ordered PbTe0.25S0.75 (space group Pm-3m, cubic) by HSE06 hybrid DFT (remark: doubtful: it includes the strain energy of another functional's geometry) -> alloy formation enthalpy from the Fm-3m parent compounds PbTe and PbS 78.85 meV atom⁻¹